When tetragonal VCdAg₂Te₄ (I-42m, #121) (-1.5% uniaxial strain along [001], other dimensions held) is calculated with HSE06, the net magnetization is 0.13 μB/atom.

We ran r²SCAN+rVV10 on trigonal CrV₂S₆ (P-31m, #162) and found that its net magnetization is 0.45 μB/atom.

When chi-Co₃W is calculated with GGA-PBEsol, the net magnetization is 0.19 μB/atom.

When orthorhombic MnSe (Cmc2₁, #36) is calculated with vdW-DF-C09, the net magnetization is 0.00 μB/atom.

We ran AM05 on Zn2VO4 (Fd-3m) and found that its net magnetization is 0.14 μB/atom.

We ran LDA (VWN) on cubic MoErRa₂O₆ (Fm-3m, #225) and found that its net magnetization is 0.22 μB/atom.

We ran PBEsol+SOC on tetragonal Co₂GeS₄ (I-42m, #121) and found that its net magnetization is 0.00 μB/atom.

When Mn3FeNi2Al6 (Cmmm) is calculated with LDA, the net magnetization is 0.47 μB/atom.

When tetragonal NiFe₂Mo (P4/mmm, #123) (at 2.5 GPa) is calculated with LDA (VWN), the net magnetization is 0.41 μB/atom.

We ran r²SCAN+SOC on trigonal CrWTiC₃ (P3m1, #156) and found that its net magnetization is 0.37 μB/atom.

When cubic Pt₄RuTa (F-43m, #216) is calculated with GGA-PBEsol (remark: doubtful), the net magnetization is 0.19 μB/atom.

We ran r²SCAN+rVV10 on tetragonal Pd₄Cr (I4/m, #87) (remark: not the ground state) and found that its net magnetization is 0.70 μB/atom.

When orthorhombic VCa₂O₃ (Immm, #71) (+0.8% uniaxial strain along [010]) is calculated with r²SCAN, the net magnetization is 0.00 μB/atom.

When tetragonal FeGe₂ (I4/mcm, #140) (at 9 GPa) is calculated with rMGGAC, the net magnetization is 0.49 μB/atom.

We ran LDA on cubic CoFeWSi (F-43m, #216) (on the lattice of NbFeCoSi) and found that its net magnetization is 0.56 μB/atom.

When monoclinic NiC₂N₂SeS (Cm, #8) (+3% uniaxial strain along [010], other dimensions held) is calculated with r²SCAN+rVV10, the net magnetization is 0.29 μB/atom.